DFT results

CHCCCH adsorbed on the Mo (110) facet by detailed balance with unit sticking on rev-vdW-DF2 (remark: this method missed its lab check on binding energies) -> log10 of the desorption rate constant in s⁻¹ at 200 °C -43.5, log10 of the desorption rate constant in s⁻¹ at 300 °C -32.7, log10 of the desorption rate constant in s⁻¹ at 400 °C -25.1